Computed values

compound, space group, method, volume [Å³ per atom]
CsXeF3, "P63/mmc, hexagonal", r2SCANh, 28.9
MnV3O5, "P21/m, monoclinic", r2SCAN+U, 10.1